Simulation summary

At the rev-vdW-DF2 level, the band of the Si-O stretch of OH bonded to Si (mixed with the bend of OH bonded to Si; motion of the slab's own bonds; the lower in wavenumber of 2 such; 2 modes per cell) at the reacting site before the step O-SiMe3* + SiH2Cl2 → O-SiH2Cl* + SiMe3Cl (earlier: SiMe3(NMe2) binds at O-H and loses NMe2 as HNMe2) on OH-terminated α-cristobalite SiO2(101) with 4.9 single Si-OH groups per nm² (1.6 nm² surface cell) (remark: such values missed their lab check in r2SCAN+rVV10) shows an intensity-weighted ⟨ν̃_harm⟩ of 876 cm^-1.